Simulation summary

Within r2SCAN+rVV10, Cs8Pb7ZnO12 in R3 is found to have a G of 9 GPa and an E-modulus of 24 GPa.